Calculated properties

According to DFT-LDA, tetragonal PbTiO3 (under biaxial strain of +0.8% in the (110) plane) has a hole effective mass (harmonic mean over directions) of 0.446 m0, an energy difference ΔE with respect to the unstrained lattice of 1.075 meV/atom and an average in-plane stress (tensile positive) of 1.753 GPa.
According to PBE+D3(BJ), orthorhombic tridymite (SiO2) (space group C2221) (remark: doubtful) has a hole effective mass (harmonic mean over directions) of 2.418 m0.
According to DFT (PBE), yavapaiite-type BaGeP2O8 (under uniaxial strain of -2% in the [100] direction) (remark: doubtful) has a hole effective mass (harmonic mean over directions) of 2.250 m0.
According to DFT (PBEsol), WO3 (space group Pm-3m) (under biaxial strain of +0.5% in the (001) plane) (remark: doubtful) has a hole effective mass (harmonic mean over directions) of 1.698 m0.
At the r2SCAN meta-GGA level, Pb2ZrTiO6 (space group Pmm2) (under biaxial strain of +3% in the (001) plane) (remark: doubtful: the cells may differ in a second way, such as a distortion that only some of them made, so their differences needn't come from the stated change) shows a hole effective mass (harmonic mean over directions) of 0.594 m0.
At the DFT (PBEsol) level, AlNO4 (space group P3121) (+3% shear strain between [0001] and [1-100]) (remark: doubtful) shows a hole effective mass (harmonic mean over directions) of 5.223 m0.
At the DFT-LDA level, La2GaAlO6 (space group C2/m) (under biaxial strain of -1% in the (001) plane) (remark: doubtful) shows a hole effective mass (harmonic mean over directions) of 1.198 m0.
According to DFT (PBE), GeHf5N8 (space group I-4) (remark: doubtful) has a hole effective mass (harmonic mean over directions) of 1.670 m0.
According to DFT (PBEsol), Li8PbO6 (space group R-3) (-1.6% uniaxial strain along [0001]) (remark: doubtful) has a hole effective mass (harmonic mean over directions) of 2.216 m0.
At the DFT (PBEsol) level, La2PbZrO6 (space group R-3) shows a hole effective mass (harmonic mean over directions) of 0.872 m0, a Voigt–Reuss–Hill shear modulus of 44.68 GPa, a VRH Young's modulus of 115.9 GPa, an elastic tensor component C11 of 205.8 GPa and an elastic tensor component C12 of 108.6 GPa.
According to rSCAN, Al5PSb4 (space group R3m) has a hole effective mass (harmonic mean over directions) of 0.216 m0.
At the DFT (PBEsol) level, anti-Ruddlesden-Popper Ca4Sb2O shows a hole effective mass (harmonic mean over directions) of 0.253 m0.
At the DFT-LDA level, AlB3N4 (space group P-6m2) (pressurized to 4 GPa) shows a hole effective mass (harmonic mean over directions) of 1.228 m0.
According to GLLB-SC, TaSbO5 (space group Pm) (under biaxial strain of +1.6% in the (100) plane) has a hole effective mass (harmonic mean over directions) of 2.382 m0.
According to DFT (PBE), MgCd2ZnTe4 (space group I-4) (under biaxial strain of +1% in the (001) plane) has a hole effective mass (harmonic mean over directions) of 0.219 m0, an energy difference ΔE with respect to the unstrained lattice of 0.766 meV/atom and an average in-plane stress (tensile positive) of 0.408 GPa.
According to DFT (PBEsol), InGaO3 (space group R3c) (+4.5% [0001] uniaxial strain, lateral dimensions fixed) (remark: doubtful) has a hole effective mass (harmonic mean over directions) of 1.445 m0.
According to DFT-LDA, BaCaF4 (space group P4/mmm) (under biaxial strain of +2% in the (001) plane) (remark: doubtful) has a hole effective mass (harmonic mean over directions) of 2.304 m0.
At the DFT (PBE) level, InAg3Li4S4 (space group P-43m) shows a hole effective mass (harmonic mean over directions) of 1.238 m0.
At the GFN1-xTB (tight binding) level, WMoS4 (space group P-6m2) (remark: doubtful: it relaxed to a cell whose proportions differ from the given one's by over 8%) shows a hole effective mass (harmonic mean over directions) of 0.727 m0.
According to r2SCAN meta-GGA, Zn3SeTe2 (space group P3m1) has a hole effective mass (harmonic mean over directions) of 0.241 m0, a Voigt–Reuss–Hill shear modulus of 26.33 GPa, a VRH Young's modulus of 67.90 GPa, an elastic tensor component C11 of 94.25 GPa and an elastic tensor component C12 of 35.69 GPa.
According to mBJ, MgCdWGeO6 (space group R3) has a hole effective mass (harmonic mean over directions) of 1.812 m0.
At the DFT (PBE) level, HfZrO4 (space group P-4m2) (under uniaxial strain of +0.8% in the [110] direction) (remark: doubtful) shows a hole effective mass (harmonic mean over directions) of 1.534 m0.
At the r2SCAN+D3(BJ) level, InGaSe2 (space group P3m1) (+1.5% biaxial strain in the (0001) plane, other dimensions held) shows a hole effective mass (harmonic mean over directions) of 0.270 m0, an energy difference ΔE with respect to the unstrained lattice of 3.647 meV/atom and an average in-plane stress (tensile positive) of 1.510 GPa.
According to r2SCAN meta-GGA, Pb3Sn2Se2Te3 (space group I4mm) (+3% [110] uniaxial strain, lateral dimensions fixed) has a hole effective mass (harmonic mean over directions) of 0.165 m0.
According to DFT (PBE), Sc5InN6 (space group Cmmm) (+2% (100) biaxial strain, out-of-plane dimension fixed) has a hole effective mass (harmonic mean over directions) of 0.348 m0, an energy difference ΔE with respect to the unstrained lattice of 12.16 meV/atom and an average in-plane stress (tensile positive) of 8.057 GPa.
According to revPBE+D3(BJ), demicheleite-(Br) (BiSBr) (space group Pnma) (+2% biaxial strain in the (010) plane) (remark: doubtful) has a hole effective mass (harmonic mean over directions) of 1.054 m0.
According to MS2, Ge5O6 (space group P21/c) has a hole effective mass (harmonic mean over directions) of 0.912 m0.
According to DFT-LDA, Sc4InN5 (space group Immm) has a hole effective mass (harmonic mean over directions) of 0.468 m0.
At the DFT (PBEsol) level, rhombohedral BiAlO3 (space group R3c) (-1.2% uniaxial strain along [0001]) shows a hole effective mass (harmonic mean over directions) of 1.376 m0, an energy difference ΔE with respect to the unstrained lattice of 1.191 meV/atom and a uniaxial stress σ (positive in tension) of -2.644 GPa.
At the DFT (PBE) level, Ga5AlN6 (space group Cm) shows a hole effective mass (harmonic mean over directions) of 0.466 m0.
According to DFT (PBEsol), delafossite CuScO2 (space group R-3m) (remark: doubtful) has a hole effective mass (harmonic mean over directions) of 0.901 m0.
At the r2SCAN meta-GGA level, WMoS2Se2 (space group P-6m2) shows a hole effective mass (harmonic mean over directions) of 0.719 m0.